DFT results

silicon carbide [Imm2], neutral Si vacancy (site 3 of 3), 30-site supercell by DFT (r2SCAN) => electronic density of states near the Fermi level (within about 0.4 eV) 0.141 states/eV per atom
Ti4Ag3 [I4/mmm], Hf substitutional on Ti (site 1 of 2), sublattice concentration 1/20 by DFT (PBEsol) => substitutional energy 0.07 eV
lead(IV) sulfide [Pnnm], (0 1 0)-oriented surface, slab thickness = 10.5 Å by HISS => valence band maximum below the vacuum level 4.81 eV
ordered W0.25Mo0.75Ge1.25Si0.75 [P4mm], neutral antisite Ge on the Si sublattice (next to 1 Ge, 1 Mo, 4 Si and 4 W), 48-site supercell by DFT (PBEsol) => electronic density of states near the Fermi level (within about 0.4 eV) 0.211 states/eV per atom